Computed values

α-cristobalite SiO2(101) with 4.9 single silanols per nm², intact adsorbed WOF4, coverage 0.61 per nm² | r2SCAN on r2SCAN+rVV10 geometries | adsorbate-induced vacuum level shift relative to the adsorbate-free surface: 0.27 eV